First-principles data

When a missing O atom near the interface of noncrystalline SiO<sub>2</sub> with the β-Ga<sub>2</sub>O<sub>3</sub>(-201) surface (3.7 Å into the β-Ga2O3 from interface 1, at a site bonded to 3 Ga) is calculated with HSE06 (remark: one site in one model; a metastable level; a nearby site is lower; a lower state of another sort isn't counted; not converged with the cell's size; this method missed its lab check; includes rebonding), the vertical level above valence band of β-Ga2O3 (charge +1 to +2) is 1.13 eV, the Franck-Condon shift in the final state of the +1 → +2 charge transition is 1.83 eV and the offset ΔQ of the potential energy minima in the configuration coordinate diagram, +2/+1 is 12.6 amu^½ Å.